| Crystal | Symmetry | System | Functional | Result | observed |
|---|---|---|---|---|---|
| Pb5 S4 Se1 | R3m, #160 | - | revPBE0 | mean atomic volume 31.4 Å3/atom | - |
| AlF3 | Pm-3m | - | EV93 | one-third of the trace of the high-frequency dielectric tensor 1.865; directionally averaged long-wavelength refractive index 1.366; optical anisotropy Δn (n_e − n_o) 0.000 | AlF3 (triclinic): refractive index 1.38 (at 589 nm) |
| As3 Cl1 I2 Sr6 | C2/m, #12 | - | HSE06 hybrid DFT | calculated band-gap energy 2.16 eV | - |
| Br6 Ir1 Li1 Rb2 | P-3m1, #164 | (11-20) biaxial strain, ε = +1.2% | GGA-PBEsol | lowest ω_opt(Γ) (< 0 if imaginary) 21.16 cm⁻¹; one-third of the trace of the high-frequency dielectric tensor 3.536; directionally averaged long-wavelength refractive index 1.881 | - |